Computed values

crystal & symmetry & functional & remark & result \\
\hline
YN(100) grown on ZnO(11-20) & - & r2SCAN+rVV10 & - & work of separation 1.35 J m-2; minimum interfacial distance 2.04 angstrom; interface dipole potential step ΔV -1.51 eV \\
P6/mmm NbB2(10-11) on F-43m InSb(110) & - & r2SCAN+rVV10 & this method failed a lab check: work of separation & work of separation 1.05 J m-2 \\
Bi$_{2}$O$_{2}$Se(101) grown on RbYS$_{2}$(11-20) & - & r2SCAN+rVV10 & - & work of separation 0.730 J m-2; minimum interfacial distance 2.16 angstrom; interface dipole potential step ΔV -0.131 eV \\
Y$_{3}$Zr$_{2}$N$_{4}$ & No. 164 & r2SCAN+rVV10 & - & magnetic moment 0.00 μB/atom \\
Ga$_{0.5}$In$_{0.5}$P/Ga$_{0.875}$In$_{0.125}$P on GaAs(001) & - & HSE06 with spin–orbit coupling & - & E$_{c}$(Ga0.875In0.125P) - E$_{c}$(Ga0.5In0.5P) -0.0452 eV; E$_{v}$(Ga0.5In0.5P) - E$_{v}$(Ga0.875In0.125P) -0.148 eV; calculated E$_{g}$(Ga0.5In0.5P) 1.94 eV; calculated E$_{g}$(Ga0.875In0.125P) 1.75 eV \\
ZrSe$_{2}$(0001) on an AlGa$_{3}$N$_{4}$(010) [wurtzite (11-20)] substrate & - & r2SCAN+rVV10 with HSE06 band edges & - & E$_{v}$(ZrSe$_{2}$) - E$_{v}$(AlGa$_{3}$N$_{4}$) 0.675 eV; E$_{c}$(ZrSe$_{2}$) - E$_{c}$(AlGa$_{3}$N$_{4}$) -2.21 eV \\
HoHg(110) deposited on RbAlF$_{4}$(100), coincidence cell 4 & - & r2SCAN+rVV10 with HSE06 band edges & this method failed a lab check: a barrier's change between two metals on one substrate; 4f levels left out & n-type Schottky barrier 1.70 eV; p-type Schottky barrier 7.96 eV \\
TiN(001) on YOF(0001) (rhombohedral oxyfluoride structure) & - & r2SCAN+rVV10 & - & equilibrium interface separation d$_{eq}$ 2.29 angstrom \\
Ge$_{0.34375}$Si$_{0.65625}$/Ge$_{0.84375}$Si$_{0.15625}$ on Si$_{0.28125}$Ge$_{0.71875}$(001) & - & HSE06 with spin–orbit coupling & - & E$_{c}$(Ge0.84375Si0.15625) - E$_{c}$(Ge0.34375Si0.65625) 0.465 eV; E$_{v}$(Ge0.34375Si0.65625) - E$_{v}$(Ge0.84375Si0.15625) -0.343 eV; calculated E$_{g}$(Ge0.34375Si0.65625) 0.776 eV; calculated E$_{g}$(Ge0.84375Si0.15625) 0.898 eV \\
rhombohedral CuAlO$_{2}$(01-12) grown on rhombohedral GeTe(11-20) & - & r2SCAN+rVV10 & - & work of separation 0.571 J m-2; minimum interfacial distance 2.52 angstrom; interface dipole potential step ΔV -0.222 eV \\
Sb$_{3}$Ta on top of a-HfSiO$_{4}$ & - & DFT-r2SCAN & a learned potential made the glass; this method failed a lab check: effective work function on HfO₂ & Φ$_{m}$,eff 4.75 eV \\
La$_{2}$Pd$_{2}$O$_{5}$(110) grown on SnO$_{2}$(101) & - & r2SCAN+rVV10 & - & work of separation 1.77 J m-2; minimum interfacial distance 2.08 angstrom; interface dipole potential step ΔV -2.13 eV \\
Ni$_{3}$S$_{2}$(10-11) grown on CaCN$_{2}$(01-12) & - & r2SCAN+rVV10 & - & minimum interfacial distance 1.98 angstrom; interface dipole potential step ΔV 1.13 eV \\
P63/mmc InGaO3(0001) on Pnnm FeP2(001) & - & r2SCAN+rVV10 with HSE06 band edges & - & E$_{v}$(InGaO$_{3}$) - E$_{v}$(FeP$_{2}$) -2.58 eV; E$_{c}$(InGaO$_{3}$) - E$_{c}$(FeP$_{2}$) -0.897 eV \\
Pt(111) grown on Co$_{2}$B(101) & - & r2SCAN+rVV10 & - & work of separation 4.60 J m-2; minimum interfacial distance 2.09 angstrom; contact potential difference Φ(Pt) − Φ(Co$_{2}$B) 1.30 eV \\
Sc$_{3}$Ga$_{4}$ & No. 71 & DFT-PBEsol & - & volume per atom 18.2 Å^3/atom \\
P4/nmm BiOI(001) on Fd-3m Ge(100) & - & r2SCAN+rVV10 & - & work of separation 0.322 J m-2; minimum interfacial distance 3.15 angstrom; interface dipole potential step ΔV -0.488 eV \\
MoSTe/HfNI vdW heterojunction & - & r2SCAN+rVV10 with HSE06 band edges & - & E$_{c}$(MoSTe) - E$_{c}$(HfNI) 0.600 eV \\
α-W(110) grown on LiTa$_{3}$O$_{8}$(110) & - & r2SCAN+rVV10 & this method failed a lab check: work of separation & work of separation 1.71 J m-2 \\
hexagonal Co(0001) grown on Ag(111) & - & r2SCAN+rVV10 & - & work of separation 2.69 J m-2; minimum interfacial distance 2.52 angstrom; contact potential difference Φ(Co) − Φ(Ag) 0.490 eV \\
ordered In$_{0.875}$Ga$_{0.125}$P & No. 216 & DFT-HSE06 & - & electron complexity factor (HSE06) 0.9; smallest principal electron effective mass (HSE06) 0.11 mₑ; HSE06 electron effective mass along the heaviest direction 0.11 mₑ; min[E$_{CB2}$(k) − E$_{CB1}$(k)] for k near the CBM (HSE06) 0.65 eV; assured electron complexity factor (HSE06) 0.9; assured electron DOS mass m$_{de}$ calculated with the HSE06 hybrid functional 0.10 mₑ \\
Ga$_{0.125}$Al$_{0.875}$N/Ga$_{0.5625}$Al$_{0.4375}$N on AlN(10−10) & - & HSE06 with spin–orbit coupling & - & E$_{c}$(Ga0.5625Al0.4375N) - E$_{c}$(Ga0.125Al0.875N) -0.558 eV; calculated E$_{g}$(Ga0.125Al0.875N) 5.30 eV; calculated E$_{g}$(Ga0.5625Al0.4375N) 4.33 eV \\
Hf$_{5}$Ge$_{3}$(0001) grown on CaF$_{2}$(111) & - & r2SCAN+rVV10 & this method failed a lab check: work of separation & work of separation 0.926 J m-2 \\
Ag$_{2}$GeS$_{3}$(100) grown on BPO$_{4}$(100) & - & r2SCAN+rVV10 & - & work of separation 0.182 J m-2; minimum interfacial distance 2.97 angstrom; interface dipole potential step ΔV 0.284 eV \\